DFT results

Task: estimate the r2SCAN on r2SCAN+rVV10 geometries result for the adsorbed product of the step O-ZrCl3* + H2O → O-ZrCl2(OH)* + HCl (earlier: ZrCl4 binds at O-H and loses Cl as HCl) on α-cristobalite SiO2(101) with 4.9 single silanols per nm² (coverage 0.61 per nm²) (remark: the product may have lower forms).
Answer: adsorbate-induced VL shift vs. the surface before adsorption 0.52 eV